Simulation summary

With a mean-field microkinetic model on optB88-vdW//rev-vdW-DF2 (worse than guessing on published processes), we obtain for thermal ALD of Ir on Ir(111) from Ir(MeCp)(chd), then N2O (doses: 10 Pa for 2 s then 100 Pa for 10 s, with 5 s purges, chd: 1,3-cyclohexadiene) (remark: this model missed its lab check; the model has no sink for the precursor's carbon, so any that stays limits growth; no sign that the precursor is stable; near this end, the outcome rests on a by-product's vapour pressure, which is very unsure) a highest temperature of the ALD window, scanned from 50 to 400 °C of 400 °C.

Calculations on the gas-phase protolysis Si(CH3)4 + HCl → SiCl(CH3)3 + CH4 with r2SCAN-D4//ωB97X-D3(BJ) (remark: the same calculation in ωB97M-V missed its lab check on activation energies) yield an activation enthalpy at 298 K relative to the separated reactants on the singlet surface of 134.4 kJ mol⁻¹.

Calculations on interstitial F in non-crystalline In-Ga oxide of metal ratio In:Ga = 1:2 (at a site where it rests at charge -1 as a fluoride ion, with F bonded to Ga at 1.87 Å, Fermi level at the conduction band minimum, against ½F2) with HSE06 hybrid DFT (remark: a learned potential made the glass; not checked against measurements; one site in one model) yield a defect formation energy E^f[X^q] for q = -1 of -3.13 eV.

With binary-encounter-Bethe (BEB) theory on Hartree-Fock orbitals with an ωB97M-V threshold, we obtain for gaseous SnHEt3 (name: triethylhydridotin) (remark: not checked against measurements) a peak total electron-impact ionisation cross-section of 21.4 Å² and an electron energy at the ionization cross section maximum of 70 eV.

Calculations on interstitial carbon (C_i) in t-HfO2 with r2SCAN meta-GGA yield a Bader charge on C for defect charge state q = +4 of 2.05 e, a Bader charge on C for defect charge state q = +2 of 1.19 e and a Bader charge on C for defect charge state q = 0 of -0.04 e.

With r2SCAN+rVV10, we obtain for HfCl4 adsorbed on β-Si3N4(10-10) with 4.5 NH2 and 4.5 NH per nm² (coverage 0.76 per nm², intact) a deformation energy of the surface of 1.07 eV, an E_def(adsorbate) of 1.36 eV, an adsorbate-slab interaction energy, excluding deformation energies of -4.56 eV, a dispersion component of the adsorption energy from the nonlocal correlation functional of -0.40 eV, a ZPE change on adsorption of 0.01 eV and a highest harmonic vibrational frequency of the adsorbate of 347 cm-1.

With B2GP-PLYP-D3(BJ)//ωB97X-D3(BJ), we obtain for the gas-phase electron-impact dissociative ionization e + Mo(NH2)3 → Mo(NH2)2⁺ + NH2 + 2e (remark: not checked against measurements) a thermodynamic threshold energy at 0 K of 10.41 eV.

With RPBE ΔSCF on r2SCAN+rVV10 geometries, we obtain for a C atom (in C5H5Co; bonded to H, 2 C and Co; one of 5 alike) of the adsorbed product of the step Co(C5H5)(CO)* → Co(C5H5)* + CO* (earlier: CoCp(CO)2 dissociates at its bond to CO) on bare (110)-oriented molybdenum surface (coverage 0.89 per nm²) (remark: not checked against measurements; the product may have lower forms) a core-level C 1s binding-energy shift (relative to C bonded to H, 2 C and Co in gaseous CoCp(CO)2, after adding the adsorbate-free surface's work function) of -1.98 eV.